HSE06 predicts that Au3Sn6BiSb2 (No. 12) ([001] axis strained by +1.5%, remaining dimensions unchanged) has a N(E) within ~0.4 eV of EF of 0.403 states/eV per atom, a strain energy of 1.641 meV per atom and a longitudinal stress in uniaxial tension (+) or compression (−) of 1.205 GPa.

LAK gives Cd5Zn (No. 187) (remark: doubtful: it relaxed to a cell whose proportions differ from the given one's by over 8%) a mean atomic volume of 23.7 A^3/atom.